Calculated properties

- CaCo4O8 in F-43m, no spin: DFT-r2SCAN ρ_calc 4.85 g/cm³, cohesion energy 4.78 eV atom⁻¹, density of states at the Fermi level 1.544 per eV per atom